Formula  Symmetry  Case  Theory  Result
As$_2$AuBa$_2$Li  P$\bar{6}$m2  -  r2SCAN+rVV10  density of states within about 0.2 eV of the Fermi energy 0.024 states/eV per atom
ZrNi5  Cmmm  -  HSE06  density of states within about 0.2 eV of the Fermi energy 0.372 states/eV per atom
MnNi$_3$S$_4$  P$\bar{4}$3m  under biaxial strain of -1.5% in the (110) plane  PBEsol  density of states within about 0.2 eV of the Fermi energy 0.541 states/eV per atom; strain-induced change in total energy 2.879 meV atom⁻¹; mean biaxial stress (tension positive) -1.870 GPa
NiPdZn$_5$  P4/mmm  -  r2SCAN  density of states within about 0.2 eV of the Fermi energy 0.360 states/eV per atom
MgHf3N4  Pm-3m  -  PBEsol  density of states within about 0.2 eV of the Fermi energy 0.150 states/eV per atom; shear modulus (VRH average) 190.6 GPa; isotropic Young's modulus in the Voigt–Reuss–Hill (VRH) scheme 459.2 GPa; elastic modulus C$_{11}$ 565.0 GPa; elastic modulus C$_{12}$ 106.0 GPa; elastic modulus C$_{44}$ 168.3 GPa
As$_2$CaPd$_2$  I4/mmm  -  PBEsol  density of states within about 0.2 eV of the Fermi energy 0.365 states/eV per atom; shear modulus (VRH average) 29.53 GPa; isotropic Young's modulus in the Voigt–Reuss–Hill (VRH) scheme 80.71 GPa; elastic modulus C$_{11}$ 146.8 GPa; elastic modulus C$_{12}$ 57.61 GPa; elastic modulus C$_{13}$ 88.18 GPa
AsGeV$_6$  Pm$\bar{3}$  -  PBEsol  density of states within about 0.2 eV of the Fermi energy 1.147 states/eV per atom; shear modulus (VRH average) 97.96 GPa; isotropic Young's modulus in the Voigt–Reuss–Hill (VRH) scheme 253.8 GPa; elastic modulus C$_{11}$ 355.2 GPa; elastic modulus C$_{12}$ 132.9 GPa; elastic modulus C$_{44}$ 90.04 GPa
ZrSe3  P21/m  -2% uniaxial strain along [010]  rVV10  density of states within about 0.2 eV of the Fermi energy 0.091 states/eV per atom; strain-induced change in total energy 3.597 meV atom⁻¹; applied uniaxial stress (σ > 0 for tension) -2.277 GPa
W2IrCo  P4/mmm  -  LDA  density of states within about 0.2 eV of the Fermi energy 0.610 states/eV per atom; mean magnitude of the group velocity on the Fermi surface 5.056 10⁵ m/s
InMg$_2$Rh$_3$  Cmmm  -1.5% [100] uniaxial strain  HSE06  density of states within about 0.2 eV of the Fermi energy 0.316 states/eV per atom; strain-induced change in total energy 2.027 meV atom⁻¹; applied uniaxial stress (σ > 0 for tension) -2.949 GPa
PtScZn  I4mm  -  HISS  density of states within about 0.2 eV of the Fermi energy 0.215 states/eV per atom; mean magnitude of the group velocity on the Fermi surface 7.597 10⁵ m/s
ZrTa2NbSi2  Cm  -  HSEsol  density of states within about 0.2 eV of the Fermi energy 0.476 states/eV per atom
CuInO$_6$Si$_2$  R32  -  PBEsol  density of states within about 0.2 eV of the Fermi energy 0.446 states/eV per atom
ZrNbW2Ge2  P4mm  -  r2SCAN  density of states within about 0.2 eV of the Fermi energy 0.616 states/eV per atom; free-carrier plasma energy averaged over all directions 4.330 eV; free-carrier plasma energy in the ab plane 4.810 eV; unscreened plasma frequency along c 3.159 eV; mean ρ$_0$ × λ over crystal directions 12.62 10⁻¹⁶ Ω m²; ρλ figure of merit for basal-plane transport 10.56 10⁻¹⁶ Ω m²
hcp Fe  P6$_3$/mmc  applied [0001]–[1$\bar{1}$00] shear of +1.5%  PBEsol  density of states within about 0.2 eV of the Fermi energy 1.181 states/eV per atom; mean magnitude of the group velocity on the Fermi surface 3.768 10⁵ m/s; strain-induced change in total energy 1.298 meV atom⁻¹; tangential stress 2.828 GPa
PtSnZn  F$\bar{4}$3m  -  r2SCAN+SOC  density of states within about 0.2 eV of the Fermi energy 0.371 states/eV per atom; mean magnitude of the group velocity on the Fermi surface 10.87 10⁵ m/s
AlMo$_5$NbPt  Pmm2  -  HSE06  density of states within about 0.2 eV of the Fermi energy 0.704 states/eV per atom
YZr2Al6  P6/mmm  -  MS-B86bl  density of states within about 0.2 eV of the Fermi energy 0.343 states/eV per atom
Ga$_2$GeSnSr$_3$  Imm2  -  LDA  density of states within about 0.2 eV of the Fermi energy 0.311 states/eV per atom
Fe$_2$Ti$_3$Zn  P4/mmm  under an applied pressure of 5 GPa  r2SCAN  density of states within about 0.2 eV of the Fermi energy 0.334 states/eV per atom
CuInSc  P6$_3$/mmc  -  HSE06  density of states within about 0.2 eV of the Fermi energy 0.450 states/eV per atom; shear modulus (VRH average) 50.93 GPa; isotropic Young's modulus in the Voigt–Reuss–Hill (VRH) scheme 126.9 GPa; VRH Poisson's ratio 0.246; aggregate compressional wave velocity V$_P$ 4.825 km s⁻¹; polycrystalline transverse sound velocity 2.802 km s⁻¹
Au2Al  P-62m  -  PBEsol  density of states within about 0.2 eV of the Fermi energy 0.333 states/eV per atom
PtRu  P4/mmm  -  r2SCAN+SOC  density of states within about 0.2 eV of the Fermi energy 1.336 states/eV per atom
SnVS3Se  P3m1  -  PBEsol+SOC  density of states within about 0.2 eV of the Fermi energy 0.537 states/eV per atom; maximum site-projected spin moment 0.571 Bohr magnetons; largest single-atom μ$_{orb}$ (magnitude) 0.021 Bohr magnetons